DFT results

At the PBE0-D3(BJ)/SMD//B3LYP-D4 level, the aqueous Si(OH)F₂-OSiH₃ + OH⁻ reaction (Si–O cleavage, SiO₂ cluster model) (4 additional explicit water molecules, 1 M etchant, associative mechanism) (remark: this method missed its lab check) shows a Gibbs energy of the reactant complex relative to the separated reactants (25 °C) of -41.2 kJ/mol, a Gibbs energy of the first transition state relative to the separated reactants (Si-O forms and H transfer, 25 °C) of 13.1 kJ/mol, a Gibbs energy of the first intermediate relative to the separated reactants (adduct, 25 °C) of 11.2 kJ/mol, a Gibbs energy of the second intermediate relative to the separated reactants (adduct, 25 °C) of -49.5 kJ/mol, a Gibbs energy of the third transition state relative to the separated reactants (Si-O breaks, 25 °C) of 7.0 kJ/mol and a Gibbs energy of the product complex relative to the separated reactants (25 °C) of -35.3 kJ/mol.
According to HSE06, substitutional nitrogen on the tellurium site (NTe) in Bi₃SbTe₆ (R3̄m) (ordered alloy, Wyckoff position 6c with 3 Bi neighbors at an average distance of 3.07 Å, chemical potentials of the pure elements) (remark: a lower state may be missing; not checked against measurements) has a formation energy with Fermi level in mid gap of 2.77 eV, a most stable charge with Fermi level in mid gap of -1 e and a formation energy with Fermi level at valence band top (charge -1) of 3.13 eV.